DFT results

r2SCAN+rVV10 predicts that La-doped Pca21 HfO2 (La_Hf + V_O pair at a head-to-tail 90° DW, wall plane (011)) (a twin that exchanges b and c, by the operation (a,c,b), charge +1, defect at (0.5, 0, 0.5) and (0.25, -0.25, 0.75) of the non-polar parent's cell, 3-fold O site, one defect per 74 Å² of wall) (remark: not checked against measurements; the periodic cell distorts the wall's potential step; uncorrected for its images' field, which can attract the wall) has an absolute domain-to-domain energy difference of the defect of 0.326 eV.
r2SCAN+rVV10 predicts that aluminum substituted on the hafnium site at the 180° domain wall on (100) in ferroelectric Pca2_1 Hf0.5Zr0.5O2 (with the tetragonal pattern reversed and the polar layers in register, cations ordered in planes that alternate along c, charge -1, defect at (0, 0, 0) of the non-polar parent's cell, one defect per 51 Å² of wall) (remark: not checked against measurements; uncorrected for its images' field, which can attract the wall) has an absolute domain-to-domain energy difference of the defect of 0.000 eV.
LDA on r2SCAN+rVV10 geometries gives Y substituting for Hf at a (011)-oriented head-to-tail 90° domain wall in ferroelectric orthorhombic Hf0.5Zr0.5O2 (Pca21) (a twin that exchanges b and c, by the operation (a,c,b), cations ordered in planes that alternate along a, charge -1, defect at (0, 0, 0) of the non-polar parent's cell, one defect per 75 Å² of wall) (remark: not checked against measurements; the periodic cell distorts the wall's potential step; uncorrected for its images' field, which can attract the wall) an absolute domain-to-domain energy difference of the defect of 0.001 eV.
r2SCAN on r2SCAN+rVV10 geometries predicts that Al-doped Pca21 HfO2 (Al_Hf + V_O pair at a head-to-tail 90° DW, wall plane (011)) (a twin that exchanges b and c, by the operation (a,c,b), charge +1, defect at (0, 0, 0) and (0.25, -0.25, -0.25) of the non-polar parent's cell, 3-fold O site, one defect per 74 Å² of wall) (remark: not checked against measurements; the periodic cell distorts the wall's potential step; uncorrected for its images' field, which can attract the wall) has an absolute domain-to-domain energy difference of the defect of 0.001 eV.
HSE06 on r2SCAN+rVV10 geometries gives cerium substituted on the hafnium site at the 180° domain wall on (100) in ferroelectric Pca2_1 Hf0.5Zr0.5O2 (with the tetragonal pattern reversed and the polar layers in register, cations ordered in planes that alternate along c, charge 0, defect at (0, 0, 0) of the non-polar parent's cell, one defect per 51 Å² of wall) (remark: not checked against measurements) an absolute domain-to-domain energy difference of the defect of 0.001 eV.
r2SCAN+rVV10 gives paired Al_Zr and V_O at the 180° DW on (100) in o-ZrO2 (Pca2_1) (wall conserving the tetragonal pattern and polar-layer registry, q = +1 complex involving a 3-coordinate O site, at (0, 0, 0) and (0.25, -0.25, 0.25) in the paraelectric parent cell, one per 51 Å² of wall) (remark: not checked against measurements; the defect partly reverses its neighbours; uncorrected for its images' field, which can attract the wall) an absolute domain-to-domain energy difference of the defect of 0.284 eV.
HSE06 on r2SCAN+rVV10 geometries gives gadolinium substituted on the zirconium site at the 180° domain wall on (010) in ferroelectric Pca2_1 ZrO2 (tetragonal order retained and polar layers in registry across the DW, defect charge -1, site (0, 0, 0) of the nonpolar reference cell, 1 defect/54 Å² of DW) (remark: not checked against measurements; uncorrected for its images' field, which can attract the wall) an absolute domain-to-domain energy difference of the defect of 0.001 eV.
HSE06 on r2SCAN+rVV10 geometries gives an interstitial O at the 180° domain wall on (010) in polar orthorhombic (Pca21) HfO2 (tetragonal order retained and polar layers in registry across the DW, defect charge -2, site (0, 0, 0.5) of the nonpolar reference cell, 1 defect/53 Å² of DW) (remark: not checked against measurements; the defect partly reverses its neighbours; the defect changes its form as the wall passes; uncorrected for its images' field, which can attract the wall) an absolute domain-to-domain energy difference of the defect of 0.000 eV.
HSE06 on r2SCAN+rVV10 geometries gives nitrogen substituted on the oxygen site at the 180° domain wall on (100) in ferroelectric Pca2_1 ZrO2 (tetragonal order retained and polar layers in registry across the DW, defect charge -1, site (0.25, 0.75, 0.25) of the nonpolar reference cell, O site coordination 3, 1 defect/51 Å² of DW) (remark: not checked against measurements; uncorrected for its images' field, which can attract the wall) an absolute domain-to-domain energy difference of the defect of 0.001 eV.
LDA on r2SCAN+rVV10 geometries gives Gd in place of Hf at the 180° domain wall on (100) in polar orthorhombic (Pca21) Hf0.5Zr0.5O2 (with the tetragonal pattern kept and the polar layers in register, cations ordered in planes that alternate along c, charge -1, defect at (0, 0, 0) of the non-polar parent's cell, one defect per 51 Å² of wall) (remark: not checked against measurements; the two domains differ here, though by symmetry they shouldn't; uncorrected for its images' field, which can attract the wall) an absolute domain-to-domain energy difference of the defect of 0.029 eV.
r2SCAN on r2SCAN+rVV10 geometries predicts that nitrogen substituted on the oxygen site at the 180° domain wall on (010) in ferroelectric Pca2_1 Hf0.5Zr0.5O2 (with the tetragonal pattern kept and the polar layers in register, cations ordered in planes that alternate along c, at +1% biaxial strain across the polar axis, charge -1, defect at (0.25, 0.75, 0.25) of the non-polar parent's cell, 3-fold O site, one defect per 53 Å² of wall) (remark: not checked against measurements; uncorrected for its images' field, which can attract the wall) has an absolute domain-to-domain energy difference of the defect of 0.013 eV.
LDA on r2SCAN+rVV10 geometries gives Y in place of Hf paired with a vacancy of O at the 180° domain wall on (010) in polar orthorhombic (Pca21) HfO2 (with the tetragonal pattern kept and the polar layers in register, charge +1, defect at (0, 0, 0) and (0.25, -0.25, 0.25) of the non-polar parent's cell, 3-fold O site, one defect per 53 Å² of wall) (remark: not checked against measurements; uncorrected for its images' field, which can attract the wall) an absolute domain-to-domain energy difference of the defect of 0.098 eV.